At the r²SCAN+rVV10 level, a surface Ti atom (bonded to 5 N, and to C of the adsorbate; level with the adsorbate-free surface's top heavy atom) beside intact adsorbed 1,3-dimethylimidazol-2-ylidene on clean (100) surface of TiN (coverage 0.86 per nm²) shows a length of the shortest titanium–nitrogen bond of 2.13 Å, a maximum bond distance r_max(Ti–N) of 2.14 Å and a surface–adsorbate Ti–C bond length of 2.31 Å.